Computed values

Task: estimate the r2SCAN meta-GGA result for a neutral vacant Ga site (Va(Ga)) in Ba3Ga3NbSi2O14 (space group P321) (Ga-rich).
Answer: defect formation enthalpy ΔH_f 8.55 eV

Task: estimate the r2SCAN meta-GGA result for hexagonal YGaO3(21-30) surface (space group P6_3cm) (outermost layer Ga0.5O (out of YGaO3), subsurface half a layer of O, YGa0.5O (out of YGaO), half a layer of O and YGaO3, from the bulk band edges).
Answer: IP 6.22 eV

Task: estimate the HSE06 hybrid DFT result for interstitial Ba in BaTiO3 (space group C2221).
Answer: (2+/+) CTL above the VBM 3.18 eV and (2+/+) CTL below the CBM 0.42 eV

Task: estimate the r2SCAN meta-GGA result for CaAl4(101) surface (space group I4/mmm) (outermost layer Ca, subsurface Al).
Answer: work function 2.56 eV

Task: estimate the r2SCAN with HSE06 band edges result for a vacant Zr site (Va(Zr)) in Zr2Pt2GaBi (space group I-42d).
Answer: unpaired electron number in the q = 0 state 4, unpaired electron number in the q = -2 state 2, unpaired electron number in the q = -3 state 1 and unpaired electron number in the q = -4 state 0.00

Task: estimate the r2SCAN+rVV10 with HSE06 band edges result for a Cd antisite on the Sc site (Cd(Sc)) in spinel CdSc2Se4 (growth conditions most conducive to defect formation).
Answer: formation energy ΔE_f with the Fermi level at the center of the bandgap 0.72 eV

Q: What does HSE06 hybrid DFT give for a vacant Sb site (Va(Sb)) in SrLaSbTe (space group R3m)?
A: The (3+/2+) CTL above the VBM is 0.23 eV and the (3+/2+) CTL below the CBM is 0.68 eV.

Q: What does r2SCAN meta-GGA give for Ti4CrC5(10-110) surface (space group R-3m) (outermost layer Ti4CrC5, subsurface Ti4CrC5)?
A: The azimuthally averaged tensile surface stress is 4.2 N/m.

Q: What does RPA+ on HSE06's orbitals give for a neutral O vacancy in Si2N2O (orthorhombic, charge 0) (remark: this method missed its lab check)?
A: The formation energy relative to ½ O2(g) is 5.84 eV.

Q: What does HSE06 hybrid DFT give for interstitial Ti (Ti(i)) in BaTi5O11 (space group P2_1/c)?
A: The ZPL for capture of a valence-band hole (initial charge state +3) is 3.25 eV, the reorganisation energy λ for hole capture by a centre of charge +3 is 1.12 eV, the average phonon energy ⟨ħω⟩ for hole trapping at a defect of charge +3 is 80 meV, the S (Huang–Rhys, lower bound) for h⁺ capture at q = +3 is 14.0, the classical hole capture barrier (q = +3) is 1.01 eV and the emission peak energy for radiative hole capture in charge state +3 is 2.13 eV.

Q: What does r2SCAN meta-GGA give for ThAl3(10-11) surface (space group P6_3/mmc) (outermost layer 2 Al, subsurface Th)?
A: The change in distance of the outermost Al atoms from the slab midplane on relaxation is -0.13 Å.

Q: What does r2SCAN with HSE06 band edges give for As on Ge's site in BaGe4O9 (space group P321) (site 6g at 0.15 0.66 0.59) (remark: The perfect crystal gains by a distortion that a defect or a carrier set off in another calculation, so it is probably unstable at 0 K, and these numbers are for the undistorted form)?
A: The ZPL for capture of a valence-band hole (initial charge state -1) is 3.28 eV, the reorganisation energy λ for hole capture by a centre of charge -1 is 1.58 eV, the average phonon energy ⟨ħω⟩ for hole trapping at a defect of charge -1 is 53 meV, the S (Huang–Rhys, lower bound) for h⁺ capture at q = -1 is 29.9, the classical hole capture barrier (q = -1) is 0.46 eV and the emission peak energy for radiative hole capture in charge state -1 is 1.70 eV.

Q: What does r2SCAN+rVV10 give for Cd4TeSe2S(102) surface (space group I-42m) (outermost layer Cd4TeSe2S, subsurface Cd4TeSe2S, from the bulk band edges)?
A: The IP is 5.88 eV.

Task: estimate the DD-RSH-CAM result for a vacant Te site (Va(Te)) in BaTe2 (space group I4/mcm).
Answer: (0/-) CTL above the VBM 1.31 eV and (0/-) CTL below the CBM 0.01 eV

Q: What does r2SCAN meta-GGA give for Si hopping between interstitial positions in Ge (space group Fd-3m) (diamond-cubic, q = 0)?
A: The E_m (3D) is 0.56 eV.

Task: estimate the r2SCAN+rVV10 with HSE06 band edges result for F incorporated on the Te sublattice (F(Te)) in Mg4TeSe2S (space group P-4m2).
Answer: (+/0) CTL above the VBM 1.73 eV, (+/0) CTL below the CBM 1.13 eV, (0/-) CTL above the VBM 2.36 eV and (0/-) CTL below the CBM 0.50 eV